First-principles data

crystal	space group	system	experiment	theory	result
delafossite CuAlO2	R-3m	-	-	r2SCAN+U	heat of formation -2.38 eV atom⁻¹
Mn2Li6ON2S	#2	-	-	DFT-r2SCAN	maximum local magnetic moment 3.07 μ_B; magnetic polarization J 0.00 T; unsigned degree of spin polarisation at E_F 0.00 %; E(lowest non-FM order) − E(FM) -333 meV per magnetic atom
Fe11Si5	Pm-3m	-	-	DFT-r2SCAN	heat of formation -0.17 eV atom⁻¹
NbSbS3(101)	#62	-	-	r2SCAN+rVV10	surface energy per unit area 0.44 J/m²
SnScSbS5	#12	-	-	r2SCAN+rVV10	net magnetic moment μ 0.00 Bohr magnetons per atom
MgF2	Pn-3m	-	MgF2 (P42/mnm): optical gap 11.8 eV (single crystal)	DFT-HSE06	calculated electronic band gap 8.56 eV
Ba2C3	#12	-	-	DFT-r2SCAN	heat of formation -0.10 eV atom⁻¹
AlCu2Mn4Ge	#107	-	-	DFT-r2SCAN	atomic volume 13.4 Å3/atom
PdCu3SbSe5	#28	-	-	r2SCAN+rVV10	heat of formation -0.26 eV atom⁻¹
TiMnRu2	Fm-3m	double counting: fixed, bands: pbesol, kelvin: 600	-	PBEsol+DMFT at 600 K with a fixed double counting, paramagnetic	paramagnetic DMFT band gap 0.0 eV; DMFT persistent local moment 3.36 μ_B; instantaneous on-site magnetic moment m_inst (DMFT) 3.59 μ_B
Fe2Ni2BaN4	#6	-	-	DFT-r2SCAN	maximum local magnetic moment 3.24 μ_B; magnetic polarization J 0.32 T; unsigned degree of spin polarisation at E_F 24 %; E(lowest non-FM order) − E(FM) -119 meV per magnetic atom
Au2SbSe3	#12	no spin	-	r2SCAN+rVV10	calculated density 8.00 g/cm³; cohesive energy 3.18 eV atom⁻¹; D(E_F) 0.151 per eV per atom
ZnMoN2	P3m1	-	-	DFT-r2SCAN	net magnetic moment μ 0.00 Bohr magnetons per atom
Re2Cr2LiF15	#182	-	-	r2SCAN+U	atomic volume 12.4 Å3/atom
AlGaCo	#139	-	-	DFT-r2SCAN	atomic volume 14.8 Å3/atom
InGeRuO6	#163	-	-	DFT-r2SCAN	heat of formation -1.54 eV atom⁻¹